Simulation summary

HSE06 on r²SCAN geometries gives a Ga atom (bonded to 4 O; 3.93 Å from the defect) at interstitial H (charge +1; as a hydroxyl; nearest metals Zn at 2.4 Å, In at 2.5 Å, Zn at 2.8 Å, Zn at 2.9 Å and Ga at 3.2 Å) in underdense amorphous InGaZnO4 of density 4.75 g/cm³ (remark: such values missed their lab check; a learned potential made the glass; includes a lasting rearrangement of the glass) a ⁷¹Ga NMR quadrupolar coupling parameter C_Q of 17.7 MHz.